Within r²SCAN, an NbOI2-type monolayer of NbOI2 (at +1% biaxial strain, relaxed from a polar start) (remark: not checked against measurements) is found to have a 2D stress σ along the M–O–M chain axis, positive for tension of 0.83 N/m and a 2D stress along the halide-bridging axis, tensile taken as positive of 0.73 N/m.